Simulation summary

ZrF3 adsorbed on Si-terminated ZrSi2(021) (axes c < a < b) was studied in rev-vdW-DF2 (remark: this method missed its lab check), where its adsorption energy (negative values indicate binding) equals -3.04 eV and its energy of formation from Zr(s), HF(g) and H2(g) equals -6.29 eV.
The reaction ZnEt* → Zn* + Et* (further dissociation; following ZnEt2 → ZnEt* + Et*; the grafted Zn is bonded to two O of the surface) on (101)-oriented anatase TiO2 with a clean surface (1.16 nm² surface cell) was studied in r²SCAN+rVV10, where its zero-point vibrational energy correction to the barrier height equals -0.02 eV and its ZPE contribution to the reaction energy ΔE equals -0.02 eV.
thermal ALD of Mo on Mo(111) from Mo((CH3)3CN)2(N(CH3)2)2, then O2 (doses: 10 Pa for 2 s then 100 Pa for 10 s, with 5 s purges) was studied in a mean-field microkinetic model on rev-vdW-DF2 (worse than guessing on published processes) (remark: this model missed its lab check; the growth of metal is probably false, as such processes give oxides; the model has no sink for the precursor's carbon, so any that stays limits growth; saturation is unsure, as dense layers rebuild the surface; no growth of Mo, with solid MoO2 favoured; that may be false, as this functional puts deposition too far uphill), where its net Mo atom uptake per ALD cycle at 400 °C equals 0.00 atoms/nm².
a freestanding (001)-oriented ZrO2 thin film 6 cation layers thick, cut from the ferroelectric orthorhombic Pca2_1 phase (polar axis c, with 1 × (O²⁻ added on the positive face and O²⁻ taken off on the negative face) per 27 Å² cell, faces named by its polarization as cut) was studied in PBEsol on r²SCAN+rVV10 geometries (remark: not checked against measurements; the film left that phase as it relaxed, and what it became depends on the search; rough, as the bare film leaves this phase), where its (E − E_bare)/N for N charge pairs placed on the film's surfaces equals 0.000 eV.
Sc on the Hf site (Sc_Hf) in hafnon (HfSiO4) (lowest formation energy configuration for each q) was studied in DD-r²SCAN (remark: not checked against measurements), where its relaxation volume at charge -1, Fermi level at the top of the valence band equals 1.3 Å^3, its ΔV_rel (q = -1, EF = EC) equals -2.6 Å^3, its ∂E^f/∂ε_biax, (001) plane, tensile ε > 0, q = -1, EF = VBM equals -13 meV/% and its strain derivative of the defect formation energy under uniaxial tension along [100], charge state -1, Fermi level at the VBM equals -6 meV/%.
Within PBE0-D3(BJ)/SMD//B3LYP-D4, the aqueous cleavage of the W-O bond of WO2(OH)-OWO2OH (a cluster model of WO3) by H3PO4 (3 further explicit waters, etchant at 1 mol/L, a path on which the metal first binds the new group) (remark: this method missed its lab check; includes the metal's uptake of water; the metal may hold too few waters; forms with a further bridge, which can be much lower, were left out) is found to have a G_rel of the intermediate after coordination of a new non-water ligand to the metal and before bond cleavage (25 °C, reference: separated reactants) of -32.7 kJ/mol, a ΔG of TS2 vs. separated reactants (W–O cleavage, 25 °C) of 13.2 kJ/mol and a free energy of the product complex with respect to the isolated reactants at 25 °C of -22.4 kJ/mol.
substitutional Zr replacing Hf at the monoclinic HfO2 (-111) twin boundary (substituting for Hf 0.6 Å from the boundary plane, charge state 0, 1 solute per 1.32 nm²) was studied in DFT (r2SCAN) (remark: not checked against measurements), where its ΔE_seg from a substitutional site in bulk HfO2 (negative = attractive) equals -0.05 eV.
a single titanium atom on the (0001) face of hafnium was studied in DFT-PBEsol, where its nearest-neighbor Hf distance at the saddle point of the minimum-barrier hop equals 2.59 Å, its elevation above the unadsorbed surface's outermost atom at the activated state of the easiest hop equals 2.04 Å and its adatom spin moment magnitude (Hirshfeld) at the lowest-barrier hopping saddle point equals 1.53 μB.